Calculated properties

Compound	Symmetry	Theory	Direction-averaged optical dielectric constant	n_avg (long-wavelength limit, mean over directions)	Signed birefringence (nε − nω)
tetragonal Ca4ZnO5	I4, no. 79	PBEsol+U	4.072	2.018	-0.015